Task: estimate the DD-PBE0 on HSE06 geometries result for In_Hf-Y_Hf in monoclinic HfO₂ (P2₁/c) (charge -1, spin 1/2, about C1 symmetry, nucleus: O with 2 Hf at 2.10 to 2.13 Å and 1 In at 2.50 Å, with the most spin) (remark: this charge is never the stable one).
Answer: isotropic hyperfine interaction with the oxygen-17 nucleus -40.8 MHz, ¹⁷O anisotropic hfi parameter (A∥ − a)/2 -118 MHz, eQV_zz/h at the ¹⁷O nucleus -14.1 MHz and spin density integrated over the atom's Voronoi cell 0.779 electrons

Task: estimate the r2SCAN on HSE06 geometries result for N_O-N_O in monoclinic ZrO₂ (P2₁/c) (charge +1, spin 1/2, on the O site with 3 Zr at a mean 2.09 Å and the O site with 3 Zr at a mean 2.09 Å, about C1 symmetry, nucleus: O with 3 Zr at 2.06 to 2.12 Å, 2.74 Å from the atom with the most spin) (remark: in a test radical the isotropic part was over 25% off the all-electron value).
Answer: isotropic hyperfine interaction with the oxygen-17 nucleus -7.23 MHz and ¹⁷O anisotropic hfi parameter (A∥ − a)/2 -3.34 MHz